First-principles data

Mg<sub>2</sub>Ni<sub>3</sub>Zn (#166) by r²SCAN => ΔE<sub>f</sub> -0.21 eV/atom
beta-CrAsO<sub>4</sub> by r²SCAN => mean atomic volume 11.2 Å3/atom
Zr<sub>3</sub>AuO (#63) by r²SCAN => mean atomic volume 17.5 Å3/atom
Rb<sub>2</sub>DyP<sub>5</sub>O<sub>15</sub> (#9) by at 0 K, r2SCAN => max. clamped EO coefficient r<sub>ij</sub> 0.97 pm/V, max. n³r^S/ε (ε parallel to the field) 0.57 pm/V, clamped n³r along the optimal direction 4.0 pm/V
MgS (F-43m) by Boltzmann equation in r2SCAN+rVV10 => ratio of coherence conductivity κ<sub>c</sub> to total lattice thermal conductivity κ<sub>L</sub> at room temperature (BTE with the r2SCAN functional) 0.00 %, lattice thermal conductivity anisotropy ratio κ<sub>max</sub>/κ<sub>min</sub> at room temperature (BTE, r2SCAN) 1.00, lattice thermal conductivity along the least conductive direction at room temperature (BTE, r2SCAN) 41.91 W/m-K, average phonon broadening relative to mode frequency at room temperature from the BTE with the r2SCAN functional 0.70 %, mean phonon thermal conductivity κ<sub>ph</sub> at room temperature calculated using r2SCAN with van der Waals corrections 41.91 W/m-K
Y3ZrN4 (Cmmm) by phonons alone in r2SCAN, at 300 K => electron λ<sub>mfp</sub> (300 K, r2SCAN) 12.2 nm
Cu<sub>2</sub>CdO<sub>4</sub> (#88) by AMSET without the carriers' screening of phonons (r2SCAN's bands fitted to HSE06's, with spin-orbit coupling) => Fröhlich scattering fraction for holes in the impurity-free crystal at room temperature 99 %, p-type power factor anisotropy at room temperature (AMSET, best-axis peak over worst-axis value at the same doping) 2.2, (S²σ)_max for hole doping along the highest-PF axis (AMSET, T = 300 K) 9.4 μW/(cm K²), AMSET electrical conductivity at room temperature for a hole concentration of 10¹⁹ cm⁻³ 7 S/cm, hole mobility at p = 10¹⁹ cm⁻³ and 300 K (AMSET) 5 cm2/V·s
ZrRhCu (#63) by r2SCAN, from the optical spectrum => ω<sub>p</sub>,intra 3.95 eV
Ag<sub>2</sub>SnTeS<sub>2</sub> (#44), (011)-oriented surface by r²SCAN (remark: may be polar) => surface formation energy 0.43 J/m^2
B20 RuGe by HSE => 300 K lattice thermal conductivity (LTC) along a from the Peierls–Boltzmann equation using HSE06 11.69 W/m-K, κ<sub>ph</sub>,b (300 K, HSE06 BTE) 11.69 W/m-K, component of the lattice thermal conductivity tensor along c at room temperature (DFT-HSE06, BTE) 11.69 W/m-K, MFP below which phonons contribute 50% of κ<sub>lat</sub> at room temperature (HSE06, BTE) 40.7 nm, mean lattice contribution to the thermal conductivity at room temperature with all elements monoisotopic (Boltzmann equation, HSE06) 12.41 W/m-K, τ<sub>4ph</sub>⁻¹/τ<sub>tot</sub>⁻¹ for heat-carrying phonons at room temperature (HSE06, Boltzmann equation) 3.4 %
TiV<sub>2</sub>O<sub>4</sub> (#227) by r2SCAN+rVV10 => crystallographic density D<sub>x</sub> 4.71 g/cm³, energy above the convex hull of competing phases 19 meV atom⁻¹, cohesive energy E<sub>c</sub> 6.55 eV/atom
BaS<sub>2</sub> (#15) by r2SCAN+rVV10 => crystallographic density D<sub>x</sub> 3.82 g/cm³, energy above the convex hull of competing phases 6 meV atom⁻¹, cohesive energy E<sub>c</sub> 4.48 eV/atom; vs measured: density 3.84 g/cm³ (YbS2 type, single crystal, X-ray density, X-ray diffraction)